DFT results

When Ti substituting for Sc (site 1 of 2) in MgSc2SnN4 (Pmm2) (1 in 8) is calculated with HSE, the calculated widest gap near the Fermi level is 1.582 eV and the calculated gap between filled and empty levels is 0.000 eV.